Computed values

Within r2SCAN, Sc<sub>2</sub>MgZr<sub>5</sub> [Amm2] is found to have a formation energy of 0.06 eV per atom.

C10H22Br2N2 [C2/c] was studied in r2SCAN+rVV10, where its bulk modulus equals 13 GPa.